Simulation summary

LDA (VWN) gives NiAl (#12) (+2% biaxial strain parallel to (010), zero out-of-plane strain) a density of states within about 0.2 eV of the Fermi energy of 0.534 states/eV per atom.

PBE+D3(BJ) gives InTe (P-6m2) (+0.75% biaxial strain in the (0001) plane) a lowest Γ-point phonon frequency excluding acoustic modes (imaginary reported as negative) of 20.17 cm^-1.

WC predicts that Pb2SSe (Pmm2) (+1% uniaxial strain along [010]) (remark: doubtful) has a ΔE vs. the undeformed cell of 1.190 meV per atom and a uniaxial stress (+ tensile, − compressive) of 1.348 GPa.

PBE gives SiGe (Pmm2) a formation energy of 0.03 eV per atom.

r2SCAN predicts that Sr₃CuVO₆ (#167) has a magnetic moment per atom of 0.00 μB per atom.

LDA gives KBr (Pm-3m) (at 4 GPa) a static relative permittivity of 5.8. As measured, KBr (Fm-3m) at ambient pressure has a static permittivity of 4.78 (298 K, at 2 MHz).

PBEsol predicts that GaAl₂P₂As (#44) has a volume of 21.1 Å3/atom.

GW (G0W0 from LDA) predicts that HfGeO₄ (#65) has a computed energy gap of 3.33 eV.

rigid-ion Morse (force field) predicts that ordered Ge₀.₅Si₀.₅O₂ (#5) (under uniaxial strain of -3% in the [001] direction) has a ΔE vs. the undeformed cell of 1.739 meV per atom and a uniaxial stress (+ tensile, − compressive) of -1.172 GPa.

HSE06@PBE gives CsPt2Se3 (R-3m) a computed energy gap of 1.76 eV.

PBE predicts that ordered GaP₀.₅As₀.₅ (#8) has a mean distance between the gallium site and the 4 closest atoms of 2.436 Å.

LDA gives Mn₃PtN (#115) (-1.2% (001) biaxial strain) a density of states within about 0.4 eV of the Fermi energy of 0.937 states/eV per atom and a maximum site-projected spin moment of 2.535 Bohr magnetons.

r2SCAN predicts that pyrochlore La₂Ti₂O₇ (#227) (+2% biaxial strain parallel to (001), zero out-of-plane strain) has a ΔE vs. the undeformed cell of 13.38 meV per atom and an avg. in-plane stress (+ = tension) of 7.958 GPa.

PBEsol gives CuCrO₂ (#12) (under uniaxial strain of +0.8% in the [001] direction) (remark: doubtful) an orientationally averaged effective hole mass (harmonic average) of 2.603 m0.

PBEsol gives RePt₉ (#187) a volume of 15.1 Å3/atom.

PBE+U gives Sr3ZrTi2O9 (Cmmm) (-2.25% biaxial strain in the (001) plane) a computed direct band gap of 2.774 eV.